DFT results

MgLaZn2In (I-4m2) by PET-MAD-S 1.6 (machine-learned potential) => bulk modulus 63 GPa
CaCuBi (Pnma) by DFT (r2SCAN) (remark: doubtful: it relaxed to a cell whose proportions differ from the given one's by over 8%) => bulk modulus 50 GPa
LaMn2GeSi (I4mm) by DFT-PBEsol => bulk modulus 115 GPa
Ti2AgAl3 (Cmmm) by PET-OMat-S (machine-learned potential) => bulk modulus 104 GPa
Hf2TiMo9 (Immm) by DFT-PBEsol => bulk modulus 226 GPa
HfZr5In4 (P4/mmm) by PET-OMat-S (machine-learned potential) => bulk modulus 91 GPa
Zr2Ta2MoC5 (Imm2) by PET-OMat-S (machine-learned potential) => bulk modulus 277 GPa
Hf2ZrO (Pnna) by DFT-PBEsol => bulk modulus 154 GPa